GGA-PBE gives In3Al2P3As2 [Cm] a theoretical band gap of 0.94 eV. rVV10 gives B2 AuMg [Pm-3m, #221] a theoretical band gap of 0.00 eV.